Task: estimate the r2SCAN+rVV10 result for Na2Sc2USe6 [C2/m].
Answer: avg. Bader charge (Na) 0.86 e, avg. Bader charge (Sc) 1.81 e, avg. Bader charge (U) 1.99 e and avg. Bader charge (Se) -1.22 e

Task: estimate the r2SCAN+rVV10 result for MnSn2SbTe5 [Cmc21].
Answer: avg. Bader charge (Mn) 0.89 e, avg. Bader charge (Sn) 0.68 e, avg. Bader charge (Sb) 0.57 e and avg. Bader charge (Te) -0.56 e

Task: estimate the r2SCAN result for Ga2GeLa8 [C2/m].
Answer: avg. Bader charge (La) 0.69 e, avg. Bader charge (Ga) -1.79 e and avg. Bader charge (Ge) -1.95 e

Task: estimate the r2SCAN result for KIO3 [R3c].
Answer: avg. Bader charge (K) 0.89 e, avg. Bader charge (I) 2.67 e and avg. Bader charge (O) -1.19 e